First-principles data

amorphous InGaZnO4 (cooled at 3 K/ps), Ga atom (bonded to 4 O; 3.85 Å from the defect) at an O vacancy (charge +2; the missing O was bonded to 2 Ga and 1 Zn; nearest metals Ga at 1.9 Å, Ga at 2.0 Å, Zn at 2.7 Å, Zn at 2.8 Å and Zn at 3.2 Å)
functional: r²SCAN
remark: not checked against measurements; a learned potential made the glass; without the cell's charged background, about 0.2 eV higher per unit of positive charge; with the core hole its sign may differ
initial-state Ga 1s binding-energy shift (relative to its element's mean in the defect-free film): 0.43 eV
initial-state Ga 1s binding-energy shift (relative to the same atom without the defect): 0.26 eV